DFT results

r²SCAN predicts that an In atom (neighbours O at 2.12, 2.15 and 2.17 Å; H at 1.78 Å; nearest metal Ga at 3.34 Å; 1.78 Å from the defect) at an O vacancy holding one H (charge 0; as H on metal; the missing O was bonded to 4 In; nearest metals In at 2.1 Å, In at 2.2 Å, In at 2.6 Å, In at 2.7 Å and Ga at 3.6 Å) in low-density amorphous structure of InGaZnO4 at 5.53 grams per cubic centimetre (remark: a learned potential made the glass; this form is never the stable one in HSE06) has a s-orbital spin population in the atom's PAW sphere of 0.022 electrons, a p-orbital spin population in the atom's PAW sphere of 0.061 electrons and an atomic d spin population ρd within the PAW radius of 0.008 electrons. LAK on r²SCAN geometries gives a Zn atom (neighbours O at 1.88, 1.98, 2.00 and 2.01 Å; nearest metal Ga at 2.92 Å; 2.54 Å from the defect) at an O vacancy holding two H (charge +1; as two H on metals; the missing O was bonded to 1 In and 3 Zn; nearest metals Zn at 1.8 Å, Zn at 1.9 Å, Zn at 2.1 Å, In at 2.6 Å and Ga at 3.2 Å) in amorphous oxide with a metal composition of In:Ga:Zn = 1:1:4 (remark: a learned potential made the glass; this form is never the stable one in HSE06) a s-orbital spin population in the atom's PAW sphere of -0.002 electrons, a p-orbital spin population in the atom's PAW sphere of -0.002 electrons and an atomic d spin population ρd within the PAW radius of 0.001 electrons. r²SCAN predicts that an O atom (neighbours Ga at 1.79 Å (which has 4 O), Zn at 1.97 Å (4 O), Zn at 1.97 Å (5 O); 2.46 Å from the defect) at interstitial H (charge 0; as H on metal; nearest metals Ga at 1.8 Å, Ga at 2.5 Å, Zn at 2.7 Å, Zn at 3.1 Å and Zn at 3.3 Å) in amorphous oxide with a metal composition of In:Ga:Zn = 1:3:6 (remark: a learned potential made the glass; this form is never the stable one in HSE06) has a s-orbital spin population in the atom's PAW sphere of 0.001 electrons and a p-orbital spin population in the atom's PAW sphere of 0.059 electrons. LAK on r²SCAN geometries gives an H atom (neighbours Zn at 1.70 Å (which has 2 O), Zn at 1.71 Å (3 O); nearest O at 2.91 and 2.93 Å) at an O vacancy holding two H (charge +1; as two H on metals; the missing O was bonded to 4 Zn; nearest metals Zn at 1.7 Å, Zn at 2.0 Å, Zn at 2.5 Å, Zn at 3.2 Å and Zn at 3.5 Å) in amorphous In-Zn oxide (In:Zn = 1:3) (remark: a learned potential made the glass; the structure isn't a minimum in HSE06; this form is never the stable one in HSE06) a s-orbital spin population in the atom's PAW sphere of 0.006 electrons. HSE06 on r²SCAN geometries predicts that an O atom (neighbours Ga at 1.85 Å (which has 4 O), Ga at 1.86 Å (5 O), Ga at 2.11 Å (6 O); 2.23 Å from the defect) at an O vacancy (charge +1; the missing O was bonded to 4 Ga; nearest metals Ga at 1.7 Å, Ga at 2.1 Å, Ga at 2.2 Å, Ga at 2.3 Å and Ga at 3.3 Å) in non-crystalline Ga2O3 (remark: a learned potential made the glass; this form is never the stable one in HSE06) has a s-orbital spin population in the atom's PAW sphere of 0.008 electrons and a p-orbital spin population in the atom's PAW sphere of 0.052 electrons. HSE06 on r²SCAN geometries gives an O atom (neighbours Zn at 1.97 Å (which has 4 O), Zn at 2.14 Å (4 O), In at 2.25 Å (6 O), In at 2.34 Å (5 O), In at 2.62 Å (6 O); 2.53 Å from the defect) at interstitial H (charge 0; as H on metal; nearest metals Zn at 1.8 Å, Zn at 2.0 Å, In at 2.2 Å, Zn at 3.1 Å and Zn at 3.1 Å) in amorphous InZnO_x (In/Zn = 1/2) (remark: a learned potential made the glass; the structure isn't a minimum in HSE06; this form is never the stable one in HSE06) a s-orbital spin population in the atom's PAW sphere of 0.003 electrons and a p-orbital spin population in the atom's PAW sphere of 0.087 electrons. r²SCAN gives an In atom (neighbours O at 2.10, 2.13, 2.14, 2.24 and 2.58 Å; nearest metal Ga at 3.12 Å; 3.55 Å from the defect) with the most spin in its sphere at an O vacancy holding one H (charge 0; as H on metal; the missing O was bonded to 3 Ga; nearest metals Ga at 1.7 Å, Ga at 1.8 Å, Ga at 2.2 Å, Ga at 3.4 Å and Ga at 3.5 Å) in amorphous In-Ga oxide (In:Ga = 1:5) (remark: a learned potential made the glass; it may ionize in a larger cell; this form is never the stable one in HSE06) a s-orbital spin population in the atom's PAW sphere of 0.107 electrons, a p-orbital spin population in the atom's PAW sphere of 0.050 electrons and an atomic d spin population ρd within the PAW radius of 0.006 electrons. r²SCAN gives an In atom (neighbours O at 2.08, 2.09, 2.11, 2.28 and 2.31 Å; nearest metal Ga at 3.06 Å; 3.32 Å from the defect) at interstitial H (charge 0; as H on metal; nearest metals Zn at 1.7 Å, Zn at 2.8 Å, Ga at 2.9 Å, In at 3.2 Å and In at 3.3 Å) in amorphous oxide with a metal composition of In:Ga:Zn = 2:1:2 (remark: a learned potential made the glass; the structure isn't a minimum in HSE06; this form is never the stable one in HSE06) a s-orbital spin population in the atom's PAW sphere of -0.001 electrons, a p-orbital spin population in the atom's PAW sphere of -0.001 electrons and an atomic d spin population ρd within the PAW radius of 0.000 electrons.